First-principles data

## Ti substituting for Si near the interface of SiO₂ on Si₃N₄, 1.1 Å from interface 2 in a-SiO₂, coordinated by 1 N and 3 O
HSE06 results
remark: one site in one model; shallow levels aren't counted
stable charge state at the a-Si₃N₄ VBM: 0.00 e
stable charge state with the Fermi level at the conduction band minimum of a-Si₃N₄: -1 e

## loss of one I atom from adsorbed AlI₃ to the surface, forming AlI₂* and I*, on Al-terminated Ni₂Al₃(10-11)
harmonic transition-state theory on RPBE//rev-vdW-DF2 results
remark: it probably has a faster way to split
log10 k_f(200 °C) in s⁻¹: 10.1
log10 k_f(300 °C) in s⁻¹: 10.6
log10 k_f(400 °C) in s⁻¹: 10.9
log10 of the reverse reaction rate per site in s⁻¹ at unit coverages and 300 °C: 8.2
log10 of the fraction of gas-phase collisions with the surface that lead to reaction at 300 °C: 0.0